Task: estimate the r2SCAN+rVV10 shifted to the HSE06 gap result for C28H36N2O4S2 in P-1, #2.
Answer: RI at 589 nm (vibration direction 49° from a) 1.60, RI at 589 nm (vibration direction 50° from a) 1.95 and real part of the refractive index at 589 nm with the electric field 26° off the b axis 2.16

Task: estimate the r2SCAN+rVV10 result for Ba3S4Br2 in C2/c, #15.
Answer: me* 1.10 m0